Calculated properties

cubic BN (F-43m) with Ge on 6.25% of the B sites (5.3×10²¹ cm⁻³), periodic array of neutral dopants, at the undoped r2SCAN lattice, no spin-orbit coupling / LAK on r2SCAN geometries (remark: the same calculation in HSE06 missed its lab check) / conduction-electron optical mass m$_{opt}$ 0.481 m0 / bare plasma energy 3.91 eV
InSb (F-43m) at a substitutional Sn doping level of 4.5×10²⁰ cm⁻³ (In-site dopant fraction x = 3.12%), periodically repeated neutral impurity, at the pure host's r2SCAN+rVV10 lattice constants, SOC not included / HSE06 on r2SCAN geometries (remark: this method missed its lab check; the sampled k-points may miss some valleys) / conduction-electron optical mass m$_{opt}$ 0.165 m0 / bare plasma energy 1.94 eV
InSb (F-43m) at a substitutional Si doping level of 4.5×10²⁰ cm⁻³ (In-site dopant fraction x = 3.12%), periodically repeated neutral impurity, at the pure host's r2SCAN+rVV10 lattice constants, SOC not included / DFT-r2SCAN (remark: the same calculation in HSE06 missed its lab check; the sampled k-points may miss some valleys) / conduction-electron optical mass m$_{opt}$ 0.178 m0 / bare plasma energy 1.87 eV
S-doped GaSb (F-43m, 6.25% of Sb sites substituted, 1.1×10²¹ cm⁻³), periodically repeated neutral impurity, at the pure host's r2SCAN+rVV10 lattice constants, SOC not included / LAK on r2SCAN geometries (remark: the same calculation in HSE06 missed its lab check; the band is ill-defined at some k-points; the mass is rough, as the band is strongly mixed; the sampled k-points may miss some valleys) / conduction-electron optical mass m$_{opt}$ 0.238 m0 / bare plasma energy 2.52 eV
InGaZnO4 (R3m) with Ce on 11.1% of the Zn sites (1.4×10²¹ cm⁻³), crystal with Ga and Zn in separate layers, periodic array of neutral dopants, at the undoped r2SCAN lattice, no spin-orbit coupling / HSE06 on r2SCAN geometries (remark: this method missed its lab check) / conduction-electron optical mass m$_{opt}$ 0.449 m0 / bare plasma energy 2.04 eV